hybrid DFT (HSE06) run on monoclinic zirconium(IV) oxide, aluminum atom occupying a zirconium lattice site next to a scandium atom occupying a zirconium lattice site (Al_Zr–Sc_Zr), charge -1, spin 1/2, about C1 symmetry, nucleus: Sc with 7 O at 2.06 to 2.37 Å, part of the defect, 2.37 Å from the atom with the most spin (remark: not checked against measurements; this charge is never the stable one) finished: nuclear quadrupole coupling constant of ⁴⁵Sc = -18.1 MHz, asymmetry parameter of the electric-field-gradient (EFG) tensor = 0.82
hybrid DFT (HSE06) run on HfO2 (space group Pca21), F on O's site next to Sc on Hf's site, charge -1, spin 1/2, on the O site with 3 Hf at a mean 2.10 Å, about C1 symmetry, nucleus: Sc with 6 O at 2.11 to 2.36 Å and 1 F at 2.14 Å, part of the defect, 3.89 Å from the atom with the most spin (remark: not checked against measurements; this charge is never the stable one; the electron may be partly the host's own) finished: nuclear quadrupole coupling constant of ⁴⁵Sc = 13.5 MHz, asymmetry parameter of the electric-field-gradient (EFG) tensor = 0.37